formula	theory	remark	result
Ge₂₄Si₃₆Te₄₀ glass	r2SCAN+rVV10	a learned potential made the glass	average Ge Born effective charge Z* 1.02 e; average Si Born effective charge Z* 0.75 e; average Te Born effective charge Z* -1.29 e
66.7ZrO₂·26Bi₂O₃·7.3Nb₂O₅ glass	r2SCAN+rVV10	a learned potential made the glass	average Bi Born effective charge Z* 4.26 e; average Nb Born effective charge Z* 5.87 e; average O Born effective charge Z* -2.64 e; average Zr Born effective charge Z* 5.22 e
Sn₁₅Ge₃₅Te₃₅Se₁₅ glass	r2SCAN+rVV10	a learned potential made the glass	average Ge Born effective charge Z* 2.07 e; average Se Born effective charge Z* -2.79 e; average Sn Born effective charge Z* 3.44 e; average Te Born effective charge Z* -2.38 e
(In₂O₃)₀.₅₁₈(Ga₂O₃)₀.₂₆₈(SnO₂)₀.₂₁₄ glass	r2SCAN+rVV10	a learned potential made the glass	average Ga Born effective charge Z* 2.98 e; average In Born effective charge Z* 3.27 e; average O Born effective charge Z* -2.09 e; average Sn Born effective charge Z* 3.96 e
Hf₀.₆₇Y₀.₁₉Zr₀.₁₄O₀.₈₁₈N₀.₇₂₅ glass	r2SCAN+rVV10	a learned potential made the glass	average Hf Born effective charge Z* 4.74 e; average N Born effective charge Z* -3.29 e; average O Born effective charge Z* -2.70 e; average Y Born effective charge Z* 3.91 e; average Zr Born effective charge Z* 4.86 e
Hf₀.₈₂Sc₀.₁₂Si₀.₀₆O₁.₁₈₁N₀.₅₀₆ glass	r2SCAN+rVV10	a learned potential made the glass	average Hf Born effective charge Z* 4.87 e; average N Born effective charge Z* -3.17 e; average O Born effective charge Z* -2.60 e; average Sc Born effective charge Z* 3.89 e; average Si Born effective charge Z* 3.46 e
amorphous Al85Si15 oxynitride with 50% N	r2SCAN+rVV10	a learned potential made the glass	average Al Born effective charge Z* 2.71 e; average N Born effective charge Z* -2.34 e; average O Born effective charge Z* -2.04 e; average Si Born effective charge Z* 3.06 e
Si₀.₆₅Al₀.₃Y₀.₀₅O₀.₆₄₄N₀.₇₈₇ glass	r2SCAN+rVV10	a learned potential made the glass	average Al Born effective charge Z* 2.78 e; average N Born effective charge Z* -2.31 e; average O Born effective charge Z* -1.96 e; average Si Born effective charge Z* 3.17 e; average Y Born effective charge Z* 3.68 e
45.7La₂O₃·26.7Al₂O₃·27.6TiO₂ glass	r2SCAN+rVV10	a learned potential made the glass	average Al Born effective charge Z* 2.72 e; average La Born effective charge Z* 4.07 e; average O Born effective charge Z* -2.32 e; average Ti Born effective charge Z* 4.02 e
amorphous Hf59La41 oxynitride with 29% N	r2SCAN+rVV10	a learned potential made the glass	average Hf Born effective charge Z* 4.52 e; average La Born effective charge Z* 4.24 e; average N Born effective charge Z* -3.18 e; average O Born effective charge Z* -2.67 e
65Ta₂O₅·35Sc₂O₃ glass	r2SCAN+rVV10	a learned potential made the glass	average O Born effective charge Z* -2.48 e; average Sc Born effective charge Z* 4.02 e; average Ta Born effective charge Z* 6.05 e
(In₂O₃)₀.₅₁₅(ZnO)₀.₄₈₅ glass	r2SCAN+rVV10	a learned potential made the glass	average In Born effective charge Z* 3.22 e; average O Born effective charge Z* -2.15 e; average Zn Born effective charge Z* 2.15 e
Ge₂₁Sb₁₀Te₉Se₆₀ glass	r2SCAN+rVV10	a learned potential made the glass	average Ge Born effective charge Z* 2.45 e; average Sb Born effective charge Z* 2.67 e; average Se Born effective charge Z* -1.33 e; average Te Born effective charge Z* 0.38 e
37.9Ta₂O₅·48.5TiO₂·13.6Bi₂O₃ glass	r2SCAN+rVV10	a learned potential made the glass	average Bi Born effective charge Z* 4.56 e; average O Born effective charge Z* -2.63 e; average Ta Born effective charge Z* 6.38 e; average Ti Born effective charge Z* 5.06 e
31Ga₂O₃·24In₂O₃·45HfO₂ glass	r2SCAN+rVV10	a learned potential made the glass	average Ga Born effective charge Z* 3.01 e; average Hf Born effective charge Z* 4.83 e; average In Born effective charge Z* 3.32 e; average O Born effective charge Z* -2.21 e
45.2SnO₂·25.8SiO₂·21.5ZrO₂·7.5In₂O₃ glass	r2SCAN+rVV10	a learned potential made the glass	average In Born effective charge Z* 3.35 e; average O Born effective charge Z* -2.07 e; average Si Born effective charge Z* 3.48 e; average Sn Born effective charge Z* 4.02 e; average Zr Born effective charge Z* 4.87 e